Calculations on a regular Si-O bond near the interface of SiO2 on GaN(1-100) (1.3 Å into the amorphous SiO2 from interface 1, total charge 0, reaction: Si-O + H2 → Si-H + H-O) with DFT-r2SCAN (remark: one path at one site in one model; not checked against measurements) yield a forward activation energy of 2.90 eV, a backward barrier of 1.35 eV and a reaction energy, ΔE of 1.55 eV.
Calculations on the cobalt interstitial in Ti2CN (I41/amd, no. 141) (an ordered alloy) with DFT-r2SCAN yield a Bader charge on Co of 0.21 e, a local magnetic moment on Co of 0.0 μB, a defect relaxation volume of 15.8 Å³, a shortest Co-C interatomic distance of 1.91 Å, a shortest Co-N interatomic distance of 1.93 Å and a shortest Co-Ti interatomic distance of 2.15 Å.